Computed values

Compound, System, Method, Remark, Result
indium at the coincidence-lattice interface of molybdenum (110) with the (0001) face of β-phase Si3N4, "interfacial solute density of one atom per 1.05 nm², 15:2 surface cells in coincidence at 19.5°, Si3N4 side strained by 3.6% and 1.5%", PBEsol, "not checked against measurements; an idealized interface, with no sites tried inside the Si3N4", "solute binding energy at the most stable site relative to a substitutional site in bulk Mo, negative if bound -1.05 eV"
Sc at the Σ7 (321)[-111] symmetric tilt grain boundary in bcc Mo, "substituting on the most open Mo site, one solute atom per 0.93 nm²", r2SCAN, this method missed its lab check, segregation energy relative to a substitutional site in bulk Mo (negative = favorable segregation) -0.76 eV
"interfacial Ag in the Mo(110)/Ta-TaN(0001) coincidence interface (Ta-terminated TaN, WC structure type)", "interfacial solute density of one atom per 1.05 nm², 15:14 surface cells in coincidence at 0.4°, TaN side strained by 1.4% and -0.7%", RPBE, "not checked against measurements; an idealized interface, with no sites tried inside the TaN", "solute binding energy at the most stable site relative to a substitutional site in bulk Mo, negative if bound -0.48 eV"
Mn segregated to the coincidence interface between Mo(110) and Ru(0001), "one impurity atom per 1.05 nm², near-coincidence match of 15:16 surface cells, in-plane rotation 24.7°, misfit accommodated by straining the ruthenium 3% and 0.9%", PBEsol, "not checked against measurements; an idealized interface, with no sites tried inside the Ru", "solute binding energy at the most stable site relative to a substitutional site in bulk Mo, negative if bound -0.27 eV"
Mn segregated to the coincidence interface between Mo(110) and Ti(0001), "one impurity atom per 1.05 nm², near-coincidence match of 15:14 surface cells, in-plane rotation 0.4°, misfit accommodated by straining the titanium 1.4% and -0.6%", RPBE, "not checked against measurements; an idealized interface, with no sites tried inside the Ti; the partner has distorted", "solute binding energy at the most stable site relative to a substitutional site in bulk Mo, negative if bound -1.26 eV"
In at the Mo(110)/TiN(111) coincidence interface with Ti-terminated TiN, "interfacial solute density of one atom per 0.98 nm², 14:13 surface cells in coincidence at 0.8°, TiN side strained by 0.2% and -2.7%", r2SCAN, "not checked against measurements; an idealized interface, with no sites tried inside the TiN", "solute binding energy at the most stable site relative to a substitutional site in bulk Mo, negative if bound -0.61 eV"
Ni segregated to the coincidence interface between Mo(110) and Si-terminated 3C-SiC(111), "interfacial solute density of one atom per 0.84 nm², 6:5 surface cells in coincidence at 19.5°, SiC side strained by 2.3% and 0.2%", RPBE, "not checked against measurements; an idealized interface, with no sites tried inside the SiC", "solute binding energy at the most stable site relative to a substitutional site in bulk Mo, negative if bound -0.68 eV"
germanium at the coincidence-lattice interface of molybdenum (110) with the oxygen-terminated (0001) face of α-quartz SiO2, "interfacial solute density of one atom per 1.19 nm², 17:6 surface cells in coincidence at 4.7°, SiO2 side strained by -0.9% and -4.3%", r2SCAN, "not checked against measurements; an idealized interface, with no sites tried inside the SiO2; the partner has distorted", "solute binding energy at the most stable site relative to a substitutional site in bulk Mo, negative if bound -0.88 eV"